MgHg2ZnS4 (space group No. 156), substitutional Li impurity at the Hg site (site 2 of 2), 1 out of 8 by r²SCAN+D3(BJ) (remark: doubtful: the moment doesn't fit the electron count, so bands are partly filled on this k-mesh) => total magnetic moment per cell 0.555 Bohr magnetons, largest single-site spin moment (m_max) 0.069 Bohr magnetons
rock salt NaCl, neutral Cl interstitial, 32 atoms/cell by r²SCAN => total magnetic moment per cell 1 Bohr magnetons, largest single-site spin moment (m_max) 0.375 Bohr magnetons
MoOBr4 (space group No. 79), neutral Br interstitial, 30 atoms/cell by mBEEF => total magnetic moment per cell 1.001 Bohr magnetons, largest single-site spin moment (m_max) 0.519 Bohr magnetons
KAgOsCl6 (space group No. 1) by GGA-PBEsol => total magnetic moment per cell 6 Bohr magnetons, largest single-site spin moment (m_max) 1.129 Bohr magnetons